First-principles data

compound & case & method & remark & segregation energy from its most stable form, which pushes one Co off its site into an interstice, in bulk CoSi2 (negative if bound) (most stable site) [eV] \\
\hline
interstitial C at the Si-terminated CoSi$_{2}$(111) ∥ Ta-terminated WC-prototype TaN(0001) coincidence interface & solute coverage 1 atom per 0.86 nm², 7:12 coincidence cell, 10.9° rotation, TaN strained -2.2% and -2.2% & RPBE & not checked against measurements; an idealized interface, with no sites tried inside the TaN; it's nearly two separate defects in one place & -1.81 \\